Simulation summary

## ordered PtS$_{0.4}$Se$_{1.6}$ (P1), neutral S vacancy (V$_{S}$) (site 2 of 2), 30-atom cell, from the pure elements
PET-MAD-S 1.6 (machine-learned potential) results
remark: doubtful: it includes the strain energy of another functional's geometry
E$_{f}$: 2.11 eV

## ordered Hg$_{0.5}$Cd$_{0.5}$Se, (11$\bar{2}$0) slab, about 9 Å thick, with Te for the outermost Se
r2SCAN+D3(BJ) results
CBM depth below vacuum: 4.16 eV